| compound | system | theory | remark | result |
|---|---|---|---|---|
| H_i near the SiO₂/Si-strained Si₀.₇₅Ge₀.₂₅(001) interface | 3.9 Å into the Si0.75Ge0.25 from interface 2, bonded to 2 Si at charge +1, bonded to 1 Si at charge -1 | HISS | one site in one model; the same calculation in HSE06 missed its lab check | effective correlation energy U (charge 0) -0.13 eV |
| a Si vacancy near the interface of HfO2/SiO2 on Si0.75Ge0.25(001) strained to Si | 7.3 Å into the Si0.75Ge0.25 from interface 1, the upper (001) face of Si0.75Ge0.25 against SiO2, at a site bonded to 2 Ge + 2 Si | hybrid DFT (HSE06) | one site in one model; not converged with the cell's size; this method missed its lab check | effective correlation energy U (charge -1) 0.36 eV |
| model 2 of the a-SiO₂/a-InGaZnO₄ interface with a nearby oxygen vacancy | 5.7 Å into the amorphous SiO2 from interface 2, at a site bonded to 2 Si | DFT (r2SCAN) | one site in one model; not converged with the cell's size; the same calculation in HSE06 missed its lab check | effective correlation energy U (charge +1) -0.11 eV |
| O₂ as a molecular interstitial in an amorphous Ga₂O₃ matrix | mean over sites beside voids | DD-PBE0 | a learned potential made the glass; not checked against measurements, and a related check on crystals missed | effective correlation energy U -0.26 eV |
| substitutional nitrogen impurity (N_O) in amorphous InGaZnO₄ prepared by melt quenching at 270 K/ps | at an O site originally bonded to Ga at 1.87 Å, Ga at 1.92 Å, In at 2.18 Å, Zn at 2.22 Å | DFT (r2SCAN) | a learned potential made the glass; not checked against measurements, and a related check on crystals missed; a single hole may be bound too weakly; one site in one model; may include the glass's own relaxation | effective correlation energy U 0.24 eV |
| near-interface V_O, monoclinic HfO₂(001) on amorphous SiO₂ | 0.2 Å into the monoclinic HfO2 from interface 1, at a site bonded to 2 Hf + 1 Si | DFT (r2SCAN) | one site in one model; the same calculation in HSE06 missed its lab check | effective correlation energy U (charge 0) 2.50 eV |
| N on O's site in amorphous In-Ga-Zn oxide (In:Ga:Zn = 1:3:2) | at an O site originally bonded to Ga at 1.82 Å, Zn at 1.99 Å, Zn at 2.00 Å, Zn at 2.02 Å | HSE06 (relaxed in HSE06) | a learned potential made the glass; not checked against measurements, and a related check on crystals missed; one site in one model | effective correlation energy U -0.31 eV |
| oxygen vacancy (V_O) close to the interface between amorphous Al₂O₃ and amorphous SiO₂ | 2.6 Å into the amorphous Al2O3 from interface 1, at a site bonded to 3 Al | HISS | one site in one model; the same calculation in HSE06 missed its lab check | effective correlation energy U (charge 0) 2.15 eV |